Calculated properties

Within WC, Fe2Ga [I4/mcm, No. 140] is found to have a computed bandgap energy of 0.00 eV.

Within HSE12s, WMoSn [I4/mmm] (-1% biaxial strain in the (001) plane) is found to have a computed bandgap energy of 0.00 eV.

Within DFT-HSE06, Ga3AlPAs3 [P3m1, No. 156] (biaxially strained by +2% in the (0001) plane) is found to have a computed bandgap energy of 1.32 eV.

HfSH2 [R3m, No. 160] was studied in DFT-HSE06, where its computed bandgap energy equals 1.03 eV.